Computed values

As3SbSe2Y6 in C2, #5 was studied in revTPSS (remark: doubtful: it includes the strain energy of another functional's geometry), where its energy of mixing from Y3Sb2Se and Y3As2Se in the Immm structure equals 10.12 meV/atom.